DFT results

Ni₂CuIn (P4/mmm, no. 123) | r2SCAN | D(E) averaged from about 0.2 eV below to about 0.2 eV above EF 0.337 states/eV per atom | avg. Fermi velocity vF 4.569 10⁵ m/s | G_VRH 69.80 GPa | E_Hill 183.1 GPa | single-crystal elastic constant C11 228.8 GPa | single-crystal elastic constant C12 115.1 GPa
TiMo₂Al₉ (Fmmm, no. 69) | r2SCAN | formation enthalpy -0.4 eV atom⁻¹
Sc₃PdAg₂ (P4/mmm, no. 123) | LDA (remark: doubtful: it includes the strain energy of another functional's geometry) | formation enthalpy -0.5 eV atom⁻¹
GaAl₂PSb₂ (P3m1, no. 156) | PBEsol | K0 61 GPa
CaCuNiP₂ (I4̄m2, no. 119) | PET-OMat-S (machine-learned potential) | single-crystal elastic constant C44 76.34 GPa | polycrystalline Poisson's ratio ν (Hill average) 0.255 | polycrystalline P-wave velocity 6.159 km/s | polycrystalline transverse sound velocity 3.534 km/s | Debye temperature from elastic constants 475.3 K
In₄N₂PAs (I4̄, no. 82), biaxially strained by +1.5% in the (001) plane | HSEsol | calculated direct gap Eg,dir 0.314 eV | strain energy 3.248 meV per atom | mean in-plane stress (negative in compression) 1.750 GPa
Sn₂Ge₃Se₆ (C2, no. 5) | PBEsol | D(E) averaged from about 0.4 eV below to about 0.4 eV above EF 0.364 states/eV per atom | G_VRH 22.37 GPa | E_Hill 57.22 GPa | largest normal-mode wavenumber at the simulation cell's Brillouin-zone center 188.2 1/cm | Sn₅Se₆–Ge₅Se₆ mixing energy (C2/m endmembers as reference) 3.750 meV per atom | polycrystalline Poisson's ratio ν (Hill average) 0.279
MgPb₂Se₃ (P3̄m1, no. 164), biaxially strained by -1.2% in the (0001) plane | PET-OMat-S (machine-learned potential) | strain energy 1.755 meV per atom | mean in-plane stress (negative in compression) -0.914 GPa